{"compound": "amorphous Ga2O3 (a-Ga2O3)", "system": "Ga atom (bonded to 4 O at 1.83 to 1.87 Å) (the higher in coupling of 2 such), quenched sample no. 6, free of defects", "method": "LAK on r²SCAN geometries", "remark": "such values missed their lab check; a learned potential made the glass", "⁷¹Ga NMR quadrupolar coupling parameter C_Q [MHz]": -12.1}
{"compound": "amorphous indium-gallium oxide (1:2 In:Ga)", "system": "Ga atom (bonded to 4 O at 1.85 to 1.89 Å), quenched sample no. 7, free of defects", "method": "LAK on r²SCAN geometries", "remark": "such values missed their lab check; a learned potential made the glass", "⁷¹Ga NMR quadrupolar coupling parameter C_Q [MHz]": -15.8}
{"compound": "amorphous phase of In-Ga-Zn-O with 1:4:1 cation stoichiometry", "system": "Ga atom (bonded to 4 O and 1 H; to 4 O without the defect; 2.12 Å from the defect) at interstitial H (charge -1; as H on metal; nearest metals Ga at 1.6 Å, Ga at 2.1 Å, In at 3.1 Å, Ga at 3.3 Å and Ga at 3.4 Å)", "method": "r2SCAN", "remark": "such values missed their lab check; a learned potential made the glass; usually not the lowest form at this charge; includes a lasting rearrangement of the glass", "⁷¹Ga NMR quadrupolar coupling parameter C_Q [MHz]": 24.0, "EFG tensor asymmetry": 0.17}
{"compound": "amorphous gallium-zinc oxide (5:1 Ga:Zn)", "system": "Ga atom (bonded to 5 O; 3.59 Å from the defect) at an O vacancy holding two H (charge 0; as two H on metals; the missing O was bonded to 3 Ga; nearest metals Ga at 1.9 Å, Ga at 2.1 Å, Ga at 2.6 Å, Ga at 3.0 Å and Ga at 3.4 Å)", "method": "r2SCAN", "remark": "such values missed their lab check; a learned potential made the glass", "⁷¹Ga NMR quadrupolar coupling parameter C_Q [MHz]": 19.3, "EFG tensor asymmetry": 0.76}
{"compound": "amorphous indium-gallium oxide (1:5 In:Ga)", "system": "Ga atom (bonded to 4 O at 1.81 to 1.88 Å) (the higher in coupling of 2 such), quenched sample no. 8, free of defects", "method": "LAK on r²SCAN geometries", "remark": "such values missed their lab check; a learned potential made the glass", "⁷¹Ga NMR quadrupolar coupling parameter C_Q [MHz]": 17.3}
{"compound": "amorphous phase of In-Ga-Zn-O with 2:3:1 cation stoichiometry", "system": "Ga atom (bonded to 5 O; 3.55 Å from the defect) at an O vacancy (charge +2; the missing O was bonded to 1 In and 2 Ga; nearest metals Ga at 2.4 Å, In at 2.5 Å, Ga at 3.4 Å, In at 3.4 Å and Ga at 3.4 Å)", "method": "HSE06 on r²SCAN geometries", "remark": "such values missed their lab check; a learned potential made the glass; includes a lasting rearrangement of the glass; the sign means little, as η is near 1", "⁷¹Ga NMR quadrupolar coupling parameter C_Q [MHz]": 13.1}
{"compound": "low-density amorphous InGaZnO4 (5.53 g/cm³)", "system": "Ga atom (bonded to 4 O; 2.45 Å from the defect) at two interstitial H from a split H2 (charge 0; as one H on metal and a hydroxyl; the metals nearest to either H are Zn at 1.7 Å, Zn at 1.7 Å, Zn at 2.3 Å, Ga at 2.4 Å and Ga at 2.6 Å)", "method": "r2SCAN", "remark": "such values missed their lab check; a learned potential made the glass", "⁷¹Ga NMR quadrupolar coupling parameter C_Q [MHz]": -11.0, "EFG tensor asymmetry": 0.88}
{"compound": "amorphous gallium-zinc oxide (1:1 Ga:Zn)", "system": "Ga atom (bonded to 4 O; 3.62 Å from the defect) at an O vacancy holding one H (charge -1; as H on metal; the missing O was bonded to 1 Ga and 3 Zn; nearest metals Zn at 1.7 Å, Zn at 1.9 Å, Ga at 2.2 Å, Zn at 2.6 Å and Ga at 3.2 Å)", "method": "r2SCAN", "remark": "such values missed their lab check; a learned potential made the glass; metals trap two of the electrons", "⁷¹Ga NMR quadrupolar coupling parameter C_Q [MHz]": 16.9, "EFG tensor asymmetry": 0.33}